{"compound": "an As dangling bond (backed by two Ga and one Al) near the interface of Al2O3 on As-terminated GaAs(001)", "system": "1.0 Å into the GaAs from interface 2, the lower As-terminated (001) face of GaAs against Al2O3, total charge 0, reaction: As• + NH3 → As-NH2 + H", "method": "r2SCAN + transition-state theory with a kT/h prefactor", "remark": "one path at one site in one model; the released atom ends up bonded, not free; not checked against measurements", "log10 of the zero-point-corrected forward rate per second (at 125 °C)": -2.2, "log10 of the zero-point-corrected forward rate per second (at 400 °C)": 4.2, "log10 of the zero-point-corrected reverse rate per second (at 125 °C)": -5.1, "log10 of the zero-point-corrected reverse rate per second (at 400 °C)": 2.5}
{"compound": "O vacancy near the SiO2 interface on the polar faces of 4H-SiC (model 3)", "system": "0.6 Å into the amorphous SiO2 from interface 2, the C face, (000-1), of 4H-SiC against SiO2, total charge 0, reaction: Si-C + H2O → Si-OH + H-C", "method": "r2SCAN + transition-state theory with a kT/h prefactor", "remark": "one path at one site in one model; the bonds that change differ from those named; may include a change elsewhere in the stack; not checked against measurements", "log10 of the zero-point-corrected forward rate per second (at 125 °C)": -24.2, "log10 of the zero-point-corrected forward rate per second (at 400 °C)": -8.8, "log10 of the zero-point-corrected reverse rate per second (at 125 °C)": -26.5, "log10 of the zero-point-corrected reverse rate per second (at 400 °C)": -10.2}